{"compound": "Ge in Si(001) at −1.5% strain under H at Δμ = −0.15 eV", "method": "VASP (PBE)", "surface energy [J/m²]": 0.391, "clearing potential [eV]": -0.934, "mean surface stress [N/m]": 0.645, "distance to a phase boundary [eV]": 0.050, "segregation energy [eV]": -0.0388}
{"compound": "CaPbCl6", "space_group": "P312", "method": "HSE06 hybrid DFT", "theoretical band gap [eV]": 2.73}
{"compound": "ThPtGe2Si", "space_group": "I4mm", "system": "(100) surface", "method": "r2SCAN+rVV10", "surface energy [J/m²]": 1.05}
{"compound": "(101) BaRhPb surface", "space_group": "Pnma, #62", "method": "GGA-PBE", "work function [eV]": 2.35}
{"compound": "SmCoC2", "space_group": "Amm2, #38", "method": "r2SCAN meta-GGA", "density [g/cm³]": 7.72, "energy above competing phases [meV/atom]": 16, "states at Fermi level [per eV per atom]": 0.33}
{"compound": "NaCl-type copper(I) iodide", "experiment": "CuI (cubic (Td)): band gap 3.12 eV (single crystal, direct)", "method": "HSE06 hybrid DFT", "theoretical band gap [eV]": 0.89}
{"compound": "CsLiZn2Sb2", "space_group": "P-3m1, #164", "method": "r2SCAN meta-GGA", "energy of formation [eV per atom]": -0.47}
{"compound": "ε-ZrH2", "space_group": "I4/mmm", "experiment": "density 5.61 g/cm³ (298 K), cohesive energy 4.19 eV per atom", "method": "r2SCAN meta-GGA", "density [g/cm³]": 5.64, "cohesive energy [eV/atom]": 4.09, "states at Fermi level [per eV per atom]": 0.184}